Computed values

| formula | symmetry | case | functional | remark | result |
|---|---|---|---|---|---|
| tetragonal SrGa2Al6 | P4/mmm, no. 123 | substitutional Si impurity at the Al site (site 2 of 3), 1 in 24 | PBEsol | doubtful | energy of substitution 0.5 eV |
| trigonal RuCo2Ni | P3m1, no. 156 | neutral Ru antisite on the Co site (next to 9 Co and 3 Ni), 36-atom cell | r²SCAN | - | D(E) averaged from about 0.4 eV below to about 0.4 eV above E_F 1.050 states/eV per atom; spin polarization ratio near the Fermi energy -28.84 %; largest local magnetic moment (spin contribution) 1.990 μB |
| Ba5AuAg4 | P4/mmm | - | PET-MAD-S 1.6 (machine-learned potential) | - | isotropic shear modulus μ (Hill approximation) 12.56 GPa; Young's modulus E in the Hill approximation 33.33 GPa; C11 47.92 GPa; C12 24.78 GPa; C13 24.09 GPa; C33 47.32 GPa |
| tetragonal BeCdGe2As4 | I-4, no. 82 | - | PBEsol | - | direction-averaged hole mass m_h (harmonic mean) 0.084 m₀; isotropic shear modulus μ (Hill approximation) 38.43 GPa; Young's modulus E in the Hill approximation 97.01 GPa; maximum zone-centre vibrational frequency of the computational cell 484.5 cm^-1; mixing energy relative to CdGeAs2 and BeGeAs2 in the I-42d structure 32.31 meV per atom; Poisson's ratio (Hill) 0.262 |
| monoclinic Y6AuAg5(001) surface | P2/m, no. 10 | 7.6 Å film | BEEF-vdW | - | computed bandgap energy 0.0 eV |
| hexagonal Sr2Au3Ga6(10-10) surface | P-62m, no. 189 | 13.6 Å film | MACE-MPA-0 (machine-learned potential) | - | γ_surf 0.7 J/m2 |
| tetragonal Pt3Al | I4/mcm, no. 140 | substitutional Ta impurity at the Al site, 1 in 8 | PBEsol | - | D(E) averaged from about 0.4 eV below to about 0.4 eV above E_F 0.520 states/eV per atom |
| BaSr4Ca8 | C2/m | - | r²SCAN | - | shortest nearest-neighbor distance 3.996 Å |
| monoclinic Fe2Pd8Al | C2/m, no. 12 | - | HSE06 | - | magnetization M 0.8 μB per atom |
| trigonal InAl3P2Sb2(11-20) surface | P3m1, no. 156 | 8.3 Å film | LDA | doubtful: it includes the strain energy of another functional's geometry | γ_surf 0.6 J/m2 |
| monoclinic MoV3Se8 | Pm, no. 6 | - | r²SCAN | - | D(E) averaged from about 0.4 eV below to about 0.4 eV above E_F 0.279 states/eV per atom; spin polarization ratio near the Fermi energy -14.31 %; largest local magnetic moment (spin contribution) 1.105 μB |
| Y6AlTe2 | P-62m | (10-10) surface, 21.3 Å film | PBEsol | - | D(E) averaged from about 0.2 eV below to about 0.2 eV above E_F 1.407 states/eV per atom |